Computed values

Q: What does PBE0 give for Ac2Zr2TaNbO12 (space group P2)?
A: The high-frequency dielectric constant is 3.82, the lowest optical phonon frequency at Γ is 43 cm-1 and the highest zone-centre vibrational frequency including the LO shift is 769 cm-1.

Q: What does HSE06 hybrid DFT give for Cs2Te2 (space group Pbam)?
A: The theoretical Eg^dir is 1.92 eV.

Q: What does DFT (PBEsol) give for TiMoSi4 (space group Cccm)?
A: The compression modulus is 184 GPa.

Task: estimate the r2SCAN, harmonic result for TaW2B (space group Cmcm).
Answer: ω_max (r2SCAN) 625 cm-1, lowest wavenumber of the cell-doubling phonons calculated with r2SCAN (negative if imaginary) 14 cm-1 and ω_upper/ω_lower of the lowest phonon gap (r2SCAN, 1 for no gap) 1.87

Task: estimate the r2SCAN+rVV10 result for Cs3AsTe3 (space group C2/c).
Answer: mass density 4.62 g/cc, energy above the convex hull of competing phases 8 meV/atom and crystal binding energy relative to isolated atoms 2.79 eV atom⁻¹

Task: estimate the r2SCAN+rVV10 result for Nb2MoSb3Te4 (space group I-42m).
Answer: average volume per atom 23.3 Å^3/atom

Q: What does r2SCAN meta-GGA give for TaNbN2 (space group P-3m1)?
A: The mass density is 11.69 g/cc, the crystal binding energy relative to isolated atoms is 7.31 eV atom⁻¹ and the density of states at the Fermi energy is 0.103 per eV per atom.

Task: estimate the r2SCAN meta-GGA result for ZnCo3S4 (space group P-4m2).
Answer: r2SCAN BTE mean free path Λ50 at 50% thermal conductivity accumulation at 300 K 379.6 nm and relative weight of four-phonon processes in the scattering of heat-conducting phonons at 300 K (r2SCAN Boltzmann transport) 18.1 %